Crystal	Case	Method	Remark	Result
N_O-F complex near the a-Al2O3/a-InGaZnO4 interface	in the amorphous InGaZnO4, 0.2 Å away from interface 1	HSE06	one site in one model; the glass itself may hold the carrier; includes a wider rearrangement of the stack; its depth differs with its charge; this method missed its lab check	thermodynamic charge-state transition energy (+4/-1) measured from the valence band top of amorphous InGaZnO4 2.45 eV; thermodynamic charge-state transition energy (+4/-2) measured from the valence band top of amorphous InGaZnO4 2.43 eV
model 2 of the a-SiO2/a-InGaZnO4 interface with a nearby O vacancy and added N	in the amorphous InGaZnO4, 0.5 Å away from interface 1	HSE06	one site in one model; the glass itself may hold the carrier; includes a wider rearrangement of the stack; an unsure charge correction; this method missed its lab check	thermodynamic charge-state transition energy (+4/0) measured from the valence band top of amorphous InGaZnO4 1.72 eV